Computed values

| Compound | Space group | Case | Method | Remark | Result |
|---|---|---|---|---|---|
| amorphous Ga-Zn mixed oxide with a molar Ga-to-Zn ratio of 1:2 | - | Ga atom (bonded to 5 O; 3.25 Å from the defect) at an O vacancy holding two H (charge 0; as two H on metals; the missing O was bonded to 4 Zn; nearest metals Zn at 1.6 Å, Zn at 1.8 Å, Zn at 2.3 Å, Zn at 2.6 Å and Zn at 3.4 Å) | r²SCAN | not checked against measurements; a learned potential made the glass; with the core hole its sign may differ | Ga 1s XPS binding energy shift (initial-state approximation) referenced to the mean of all Ga sites in the defect-free film 0.14 eV; initial-state gallium 1s core-electron binding energy minus that of the same atom without the defect -0.04 eV |
| gaseous CuF(OH) | - | name: fluoro(hydroxo)copper | G0W0@ωB97X-D3(BJ)//ωB97X-D3(BJ) | not checked against measurements | ionisation energy of occupied level 1, counted from the highest, degenerate levels grouped 11.9 eV; ionisation energy of occupied level 2, counted from the highest, degenerate levels grouped 12.2 eV; ionisation energy of occupied level 3, counted from the highest, degenerate levels grouped 12.3 eV; ionisation energy of occupied level 4, counted from the highest, degenerate levels grouped 12.4 eV; ionisation energy of occupied level 5, counted from the highest, degenerate levels grouped 12.5 eV; ionisation energy of occupied level 6, counted from the highest, degenerate levels grouped 12.8 eV |
| AuAl2 | Fm-3m | Pd on Au's site | r²SCAN | not checked against measurements | solution energy of Pd relative to bulk Pd and bulk Au -0.52 eV |
| zinc-blende SiGe | F-43m | Ga on Si's site next to P on Ge's site, an ordered alloy, charge 0, atom: Ge with 3 Si at 2.38 to 2.40 Å and 1 Ga at 2.42 Å, 2.4 Å from the defect | HSE06 ΔSCF on r2SCAN geometries | such values missed their lab check; one k-point can split like atoms by about 0.3 eV | ΔE_B(Ge 2p) relative to the perfect crystal -0.33 eV |